compound & case & theory & mean bond length from Ni to the ligand's O [Å] & mean bond length from Ni to water [Å] & number of hydrogen bonds donated to the outer waters & number of hydrogen bonds accepted from the outer waters \\
\hline
aqueous species Ni(HO$_2$)$_3$(H$_2$O)$_3$⁻ & octahedral, triplet, ligand bound by 3 O, protonated at O ×3; ligand, in any protonation state: peroxide & B3LYP-D4/C-PCM with 12 explicit outer waters & 2.083 & 2.124 & 6 & 10 \\